Calculations on a single Pt adatom on Al(111) under 3% of biaxial compression with r2SCAN+rVV10 yield a nearest Al neighbor distance in the transition-state geometry of the most favorable hop of 2.33 Å, a perpendicular height at the transition state for the most favourable hop, referenced to the clean surface's highest atom of 1.64 Å and an adatom spin moment magnitude (Hirshfeld) at the lowest-barrier hopping saddle point of 0.00 μB.